Computed values

Task: estimate the SevenNet-l3i5+D3(BJ) (machine-learned potential) result for trigonal Ga1 In3 Se4 [P3m1] (under uniaxial strain of +2% in the [11-20] direction).
Answer: volume per atom 28.7 Å^3/atom

Q: What does LDA give for monoclinic Cl7 Hg4 I1 [Pm] (remark: doubtful)?
A: The volume per atom is 25.8 Å^3/atom.

Q: What does GFN1-xTB (tight binding) give for orthorhombic Ag2 Br1 I1 [Amm2]?
A: The volume per atom is 28.5 Å^3/atom.

Q: What does PBE give for wurtzite cadmium(II) sulfide (external pressure of 1 GPa) (remark: doubtful)?
A: The static dielectric constant κ is 9.8.
Experimentally, CdS (P63mc) at ambient pressure has a static permittivity of 9.53 (300 K, for longitudinal acoustic mode).

Task: estimate the PBEsol result for rhombohedral cadmium titanium oxide (CdTiO3) [R3c] (lattice fixed to that of CdZrO3).
Answer: C11 142.5 GPa, C12 65.42 GPa, C13 2.88 GPa, C33 78.59 GPa and C44 7.61 GPa

Q: What does SevenNet-l3i5 (machine-learned potential) give for monoclinic Al2 In1 N6 Sc3 [Cm] (-0.75% biaxial strain parallel to (001))?
A: The ΔE vs. the undeformed cell is 1.621 meV per atom and the mean in-plane normal stress in the tension-positive convention is -3.232 GPa.

Task: estimate the PBE result for half-Heusler ZrPtGe (lattice fixed to that of TiPtGe).
Answer: static dielectric constant κ 19.1

Q: What does r2SCAN give for trigonal C1 Si3 [P3m1] (external pressure of 6 GPa)?
A: The density of states N(E) averaged over approximately E_F ± 0.4 eV is 0.265 states/eV per atom.